{"formula": "YAlSe3", "sg": "Cmc21", "xc": "HSE", "calculated electronic band gap of a single layer [eV]": 2.77}
{"formula": "Au2CuF8", "sg": "No. 2", "xc": "HSE", "calculated electronic band gap of a single layer [eV]": 3.82}